{"compound": "initially bare Si0.5Ge0.5(100), with buckled dimers (p(2×2)), after adsorbing 13.1 Br per nm²", "system": "reaction Br(g) → Br(surface), periodic surface cell, 1.23 nm² in area", "method": "r²SCAN+rVV10", "remark": "this method missed its lab check on metals; a rebuilt layer, which a real surface needn't reach; one random arrangement of the alloy", "avg. reaction energy, zero to current coverage [eV]": -2.80}
{"compound": "cyclo[C(C)CHCHCHCH] adsorbed on Mo(110)", "method": "optB88-vdW//rev-vdW-DF2", "remark": "the same calculation in rev-vdW-DF2 missed its lab check", "formation energy relative to CH₄(g) and H₂(g) [eV]": 5.07}